Simulation summary

## TiMgF5 (C2/c, No. 15)
r2SCAN+U shifted to the HSE06 gap results
refractive index at 589 nm (at 3° from c): 1.45
refractive index at 589 nm (along b): 1.48
refractive index at 589 nm (nearly perpendicular to the bc plane): 1.50